First-principles data

When Pb on the Si site in Hf2ZnSi (P-1) (1 out of 8) is calculated with DFT-HSE06 (remark: doubtful: it includes the strain energy of another functional's geometry), the substitution energy E_sub is 2.19 eV.